Simulation summary

orthorhombic Cs-Pd-Bi compound Cs2PdBi2 (Cmcm, No. 63), temperature: 300, doping: 20 by r2SCAN's bands with HSE06's correction to the gap (with spin-orbit coupling) → computed band gap with spin-orbit coupling, negative for an overlap 0.93 eV
orthorhombic potassium copper antimonide (K2CuSb) (Cmcm, No. 63), temperature: 300, doping: 18 by r2SCAN → computed band gap with spin-orbit coupling, negative for an overlap 1.70 eV